PBEsol gives BaZn$_3$Al$_4$ (P4/mmm) (fixed CaZn$_3$Al$_4$ cell) a basal-plane resistivity due to electron-phonon scattering at 300 K of 7.537 uOhm cm, a phonon resistivity ρ$_{ph}$ parallel to c at T = 300 K of 30.44 uOhm cm, an electron-phonon coupling constant λ of 0.263 and an electron mean free path λ (300 K) of 16.39 nm. r²SCAN gives TaNbPd (P4/nmm) a basal-plane resistivity due to electron-phonon scattering at 300 K of 16.54 uOhm cm, a phonon resistivity ρ$_{ph}$ parallel to c at T = 300 K of 34.71 uOhm cm, an electron-phonon coupling constant λ of 0.469 and an electron mean free path λ (300 K) of 5.694 nm. r²SCAN predicts that ZrNi$_4$Ag (F$\bar{4}$3m) (+1.2% (001) biaxial strain) has a basal-plane resistivity due to electron-phonon scattering at 300 K of 13.11 uOhm cm, a phonon resistivity ρ$_{ph}$ parallel to c at T = 300 K of 12.54 uOhm cm, an electron-phonon coupling constant λ of 0.141 and an electron mean free path λ (300 K) of 10.03 nm. r²SCAN gives SrPtGa$_3$ (I4mm) a basal-plane resistivity due to electron-phonon scattering at 300 K of 16.74 uOhm cm, a phonon resistivity ρ$_{ph}$ parallel to c at T = 300 K of 23.00 uOhm cm, an electron-phonon coupling constant λ of 0.524 and an electron mean free path λ (300 K) of 7.558 nm. PBEsol predicts that LaYH$_4$ (P4/nmm) (2:2 superlattice) has a basal-plane resistivity due to electron-phonon scattering at 300 K of 15.58 uOhm cm, a phonon resistivity ρ$_{ph}$ parallel to c at T = 300 K of 20.98 uOhm cm, an electron-phonon coupling constant λ of 0.226 and an electron mean free path λ (300 K) of 9.942 nm. r²SCAN gives CaNiPN (P4/nmm) a basal-plane resistivity due to electron-phonon scattering at 300 K of 21.76 uOhm cm, a phonon resistivity ρ$_{ph}$ parallel to c at T = 300 K of 113.3 uOhm cm, an electron-phonon coupling constant λ of 0.335 and an electron mean free path λ (300 K) of 5.928 nm. r²SCAN gives LaCuP (P6$_3$/mmc) a basal-plane resistivity due to electron-phonon scattering at 300 K of 48.55 uOhm cm, a phonon resistivity ρ$_{ph}$ parallel to c at T = 300 K of 92.84 uOhm cm, an electron-phonon coupling constant λ of 0.475 and an electron mean free path λ (300 K) of 3.033 nm. r²SCAN gives BaCa (P6$_3$/mmc) a basal-plane resistivity due to electron-phonon scattering at 300 K of 58.93 uOhm cm, a phonon resistivity ρ$_{ph}$ parallel to c at T = 300 K of 68.78 uOhm cm, an electron-phonon coupling constant λ of 0.267 and an electron mean free path λ (300 K) of 6.244 nm.